DFT results

ZnIn2SnP4 [I-4]; Slack's formula on r²SCAN+rVV10's elastic constants; phonon thermal conductivity at T = 300 K (Slack model): 6.45 W m-1 K-1
tetragonal rutile SnO2; r²SCAN; volumetric mass density: 6.90 g/cm3; energy relative to competing phases: -514 meV per atom; cohesive energy per atom: 4.85 eV per atom [lab value: density = 6.9 g/cm³ (cassiterite, specific gravity), cohesive energy = 4.77 eV per atom (tetragonal, atomization enthalpy at 298 K, thermochemical cycle)]